Calculated properties

Ca2SnTiO6 (Amm2, orthorhombic) was studied in LAK (remark: doubtful: it includes the strain energy of another functional's geometry), where its formation energy per atom equals -2.92 eV per atom.
GeSi2 (Cm) (+1% uniaxial strain along [010]) was studied in GFN1-xTB (tight binding), where its V/N equals 22.8 Å^3/atom.